crystal & space group & case & functional & remark & result \\
\hline
TaW3Mo3 & Cm & +0.5% (001) biaxial strain & DFT-PBE & - & DOS within ~0.2 eV of EF 0.448 states/eV per atom; E_strained − E_unstrained 1.006 meV per atom; average in-plane stress (σxx + σyy)/2 (tensile > 0) 2.263 GPa \\
NaSn2 & I4/mmm & - & LAK & - & DOS within ~0.2 eV of EF 0.439 states/eV per atom; avg. Fermi velocity vF 8.928 10⁵ m/s \\
BiAlO3 & P3m1 & - & r2SCAN+rVV10 & - & calculated minimum direct band gap 2.235 eV \\
Zn2Ga3AlO8 & R-3m & +0.75% (0001) biaxial strain & DFT-PBE & - & calculated VBM–CBM gap 2.81 eV \\
HfNbN2 & C2/m & cell parameters taken from HfZrN2 & DFT (r2SCAN) & - & DOS within ~0.2 eV of EF 0.204 states/eV per atom \\
CdZnS2 & R3m & -1% (10-10) biaxial strain & Stillinger-Weber (force field) & - & average volume per atom 21.9 Å³ per atom \\
W3MoS8 & Imm2 & +2.25% biaxial strain in the (010) plane, other dimensions held & GFN1-xTB (tight binding) & - & orientationally averaged effective hole mass (harmonic average) 0.796 mₑ; E_strained − E_unstrained 11.98 meV per atom; average in-plane stress (σxx + σyy)/2 (tensile > 0) 4.753 GPa \\
Sr2GaBiO6 & Fm-3m & - & DFT-PBEsol & - & bulk modulus K 141 GPa \\
PtNiCu6 & P4/mmm & +1.5% (001) biaxial strain & EAM (force field) & - & E_strained − E_unstrained 2.220 meV per atom; average in-plane stress (σxx + σyy)/2 (tensile > 0) 1.929 GPa \\
AlBN2 & Pmm2 & at 4.5 GPa & rVV10 & - & calculated minimum direct band gap 2.969 eV \\
GaInN2 & P3m1 & - & DFT (LDA) & - & average volume per atom 13.1 Å³ per atom \\
HfZrCrN3 & I4mm & - & hybrid DFT (HSE06) & doubtful: differences from other cells or methods may come from unequal k-meshes, smearings or other settings & maximum site-projected spin moment 2.912 μB \\